First-principles data

Within DLPNO-CCSD(T)/CBS//B3LYP-D4 plus ωB97M-V/SMD solvation, the reaction of HBr with Ga(OH)2(PH2)(H2O) in water to give PH3 and GaBr(OH)2(H2O) (undissociated species, c = 1 mol/L, pure H2O as implicit solvent only) (remark: checked against only a few measurements) is found to have a reaction free energy at 25 °C of -88.2 kJ mol⁻¹.

Within scalar-relativistic LDA, an isolated pair of neutral Cs and W atoms (lowest electronic state found, spin-unrestricted) (remark: unlike r2SCAN's) is found to have a number of excess majority-spin electrons at a distance of 1.3 Å of 1 and a number of excess majority-spin electrons at a distance of 2 Å of 3.

Within transition-state theory on HSE06-D3(BJ)//r2SCAN+rVV10, the reaction O-H* + MoCl5 → O-MoCl4* + HCl at a full inhibitor layer of (dimethylamino)trimethylsilane (bound by SiMe3(NMe2) + H* → SiC3H9* + C2H7N; 2.0 per nm²) on β-Si3N4(0001) surface with OH and NH densities of 6.0 and 6.0 nm⁻², respectively (1.50 nm² supercell, gas pressure 10 Pa) (remark: not checked against measurements; from a constrained structure, not a true saddle; the slab has a lower form; with estimated vibrations) is found to have a log10 of the site-normalized net reaction rate in s⁻¹ at 250 °C, with competing channels neglected of -13.4, a log10 of the site-normalized net reaction rate in s⁻¹ at 400 °C, with competing channels neglected of -10.6 and a log10 of the site-normalized net reaction rate in s⁻¹ at 550 °C, with competing channels neglected of -8.7.

Within r2SCAN+rVV10, a free-standing (010) film of 6 cation layers cut from monoclinic (P21/c) HfO2 (with 2 H2O taken up on each face per 26 Å² cell) (remark: this method missed its lab check) is found to have an E_surf (mean of both faces, relative to the crystal and free H2O at 0 K) of -0.18 J/m^2 and a mean H2O uptake energy per molecule, relative to the adsorbate-free film (negative if downhill) of -1.622 eV.

Mode I cleavage on (111) in RuAl (Pm-3m) (split across an interplanar gap of 0.86 Å, exposing ruthenium on one face and aluminum on the opposite face) was studied in r2SCAN+rVV10 on r2SCAN geometries (remark: not checked against measurements; r2SCAN probably overstates the clean faces' magnetism), where its relaxed work of separation W_sep in the 1×1 surface cell (both surfaces combined) equals 6.55 J/m^2, its rigid decohesion energy (sum over both surfaces, no relaxation) equals 6.87 J/m^2 and its maximum traction under rigid separation (estimated at the r2SCAN peak-traction opening) equals 37.7 GPa.

Within r2SCAN+rVV10, the band of the Si-H stretch of SiH bonded to three Si (the higher in wavenumber of 2 such; 3 modes per cell) at the reacting site after the step Si-H* + SiMe3(NMe2) → Si-SiMe3* + HNMe2 on Si(111), with one H on each top Si atom (1.2 nm² cell) (remark: not checked against measurements; this method's intensities are noisy on Si and Ge, and weak ones by twofold or more; the product may have lower forms) is found to have a surface-normal component of the infrared intensity per cell of 31 km/mol.

lanthanum substituted on the hafnium site at the 180° domain wall on (110) in ferroelectric Pca2_1 Hf0.5Zr0.5O2 (with the tetragonal pattern reversed and the polar layers in register, cations ordered in planes that alternate along c, charge -1, defect at (0.5, 0.5, 0) of the non-polar parent's cell, one defect per 74 Å² of wall) was studied in LDA on r2SCAN+rVV10 geometries (remark: not checked against measurements; uncorrected for its images' field, which can attract the wall), where its E_bind (defect–wall, positive when attractive) equals 0.360 eV and its defect energy offset between the two domains, magnitude equals 0.000 eV.

Within HISS, a C dangling bond with three Si neighbors and an added Cl atom near the polar 4H-SiC/SiO2 interface (1.0 Å into the 4H-SiC from its (000-1) carbon-face interface with SiO2 (interface 2)) (remark: one site in one model; the site was built around H, so may be tight; a lower structure may be missing; not checked against measurements) is found to have a dissociation energy for release of a free Cl atom, defect charge q = 0 in both initial and final states of 1.69 eV, a binding energy with respect to free atomic chlorine (positive when bound) for EF at the valence band edge of 4H-SiC of 1.69 eV, a chlorine binding energy referenced to the isolated atom (Fermi energy at the center of the 4H-SiC bandgap, positive if favorable) of 1.69 eV and a binding energy relative to an isolated Cl atom with the Fermi level at the conduction band minimum of 4H-SiC (positive = bound) of 0.21 eV.